According to rMS-RPBEl, Ge2 Ir1 Mn2 Sc3 Sn1 (space group Amm2) has a DOS within ~0.2 eV of EF of 0.532 states/eV per atom, a spin polarisation in the vicinity of the Fermi level of -19.19 % and a maximum site-projected spin moment of 3.235 Bohr magnetons.

At the LDA (VWN) level, Ti2VPtN (space group P4/mmm) shows a DOS within ~0.2 eV of EF of 0.742 states/eV per atom.

At the HISS level, In1 Mg3 Pb2 Pd2 Ru1 (space group Amm2) shows a DOS within ~0.2 eV of EF of 0.360 states/eV per atom.

At the PBEsol level, In1 Mn2 Rh3 (space group P4/mmm) shows a DOS within ~0.2 eV of EF of 0.619 states/eV per atom, a spin polarisation in the vicinity of the Fermi level of 76.31 % and a maximum site-projected spin moment of 3.421 Bohr magnetons.

According to HSE06, Ta2 V3 W1 (space group R-3m) ((11-20)-plane biaxial strain: +2%, cell clamped out of plane) has a DOS within ~0.2 eV of EF of 0.314 states/eV per atom, an E(ε) − E(0) of 20.17 meV/atom and a mean in-plane normal stress in the tension-positive convention of 9.977 GPa.

At the HISS level, Co5 In2 Ni1 (space group R3m) ((10-10) biaxial strain, ε = +1%) (remark: doubtful: the cells may be in different spin or electronic states, so their differences needn't come from the stated change) shows a DOS within ~0.2 eV of EF of 0.147 states/eV per atom, a spin polarisation in the vicinity of the Fermi level of 21.65 % and a maximum site-projected spin moment of 2.364 Bohr magnetons.

At the PBEsol level, ordered Ge1.5Sn1.5C2 (space group R3m) shows a DOS within ~0.2 eV of EF of 0.248 states/eV per atom.

At the r2SCAN level, Al1 Pt2 Sc2 (space group Immm) (lattice fixed to that of Sc2Co2Al) shows a DOS within ~0.2 eV of EF of 0.671 states/eV per atom, an arithmetic mean of the Voigt and Reuss shear moduli of 58.16 GPa, a Hill-averaged Young's modulus of 162.1 GPa, a Poisson's ratio (Voigt–Reuss–Hill average) of 0.393, an aggregate compressional wave velocity VP of 5.543 km/s and a transverse sound velocity vt of the polycrystalline aggregate of 2.326 km/s.